Crystal  Symmetry  Functional  Result
La$_{2}$PdPtZn  P2$_{1}$/m, No. 11  r²SCAN  reflectance at a wavelength of 450 nm 43 %; reflectance at a wavelength of 550 nm 44 %; reflectance at a wavelength of 633 nm 50 %; reflectance at a wavelength of 650 nm 53 %
Ag$_{5}$BiTe$_{6}$  C2/m, No. 12  r2SCAN+rVV10  average volume per atom 25.7 Å³ per atom